Calculated properties

1. MgAg6Al3 [P2_1/m, #11]: r2SCAN meta-GGA magnetization M 0.00 Bohr magnetons per atom
2. thiospinel MgCr2S4: r2SCAN meta-GGA magnetization M 0.86 Bohr magnetons per atom
3. LiMn3O6 [I4_1/amd, #141]: r2SCAN meta-GGA magnetization M 0.00 Bohr magnetons per atom
4. ScMo [P4/nmm, #129]: r2SCAN meta-GGA magnetization M 0.00 Bohr magnetons per atom
5. Y2GaTe [Cmcm]: r2SCAN+rVV10 magnetization M 0.04 Bohr magnetons per atom
6. Ca2Ir2Cu [C2/c, #15]: r2SCAN meta-GGA magnetization M 0.00 Bohr magnetons per atom
7. Na4MgF6 [R-3c, #167]: r2SCAN meta-GGA magnetization M 0.00 Bohr magnetons per atom
8. Sc5Pb3 [P63/mcm]: r2SCAN+rVV10 (remark: the magnetic order is undecided) magnetization M 0.00 Bohr magnetons per atom